Calculated properties

Task: estimate the r2SCAN+U result for CsIn2NpBr6 (cesium indium neptunium bromide) (R3).
Answer: calculated band-gap energy 2.7 eV

Task: estimate the DFT-r2SCAN result for Mn3Pd12Pt (P4/mmm).
Answer: distance between the nearest manganese and palladium atoms 2.75 Å, Pd–Pd nearest-neighbor distance 2.75 Å and distance between the nearest palladium and platinum atoms 2.75 Å

Task: estimate the r2SCAN+U result for K4MnMo4O15 (potassium manganese molybdenum oxide) (P-3).
Answer: total magnetic moment per atom 0.0 μB per atom

Task: estimate the r2SCAN+rVV10 result for alpha-BiI (C2/m).
Answer: stiffness matrix element C46 0.1 GPa

Task: estimate the DFT-r2SCAN result for CoPd6Ag (P4/mmm).
Answer: total magnetic moment per atom 0.0 μB per atom

Q: What does DFT-r2SCAN give for Ac2AgIrO8 (actinium silver iridium oxide) (P-1)?
A: The formation energy is -1.8 eV per atom.

Task: estimate the r2SCAN+rVV10 result for Rb3TlPu2Se6 (rubidium thallium plutonium selenide) (C2/m).
Answer: atomic volume 32 Å^3/atom

Task: estimate the DFT-r2SCAN result for Rh9Ir2Pt (P4/mmm).
Answer: average QTAIM charge of Rh 0.07 e, average QTAIM charge of Ir -0.16 e and average QTAIM charge of Pt -0.34 e

Task: estimate the r2SCAN+rVV10 result for CuInTe2 (R3m).
Answer: stiffness matrix element C11 80.2 GPa, stiffness matrix element C12 39.4 GPa, stiffness matrix element C13 29.0 GPa, stiffness matrix element C33 93.8 GPa, stiffness matrix element C44 15.3 GPa and stiffness matrix element C14 -5.6 GPa

Task: estimate the r2SCAN+rVV10 result for C4H12N6O3 (P-1).
Answer: formation energy relative to the convex hull 258 meV per atom, cohesive energy (E_coh) 4.14 eV per atom and ρ_calc 1.50 g/cm3

Q: What does DFT-r2SCAN give for intermetallic MgPd2Al2 (P4/mbm)?
A: The Pd quadrupolar coupling magnitude is 133 MHz, the highest-frequency Pd NQR line is 39.8 MHz, the principal EFG component V_zz at the Al site is -1.31 ×10²¹ V/m², the asymmetry parameter η of the Al EFG tensor is 0.51, the Al quadrupolar coupling magnitude is 4.64 MHz and the highest-frequency Al NQR line is 1.33 MHz.

Task: estimate the DFT-r2SCAN result for Rb3CeAc3O8 (rubidium cerium actinium oxide) (R-3m).
Answer: distance between the nearest cerium and oxygen atoms 2.29 Å, distance between the nearest actinium and oxygen atoms 2.51 Å and distance between the nearest rubidium and oxygen atoms 3.02 Å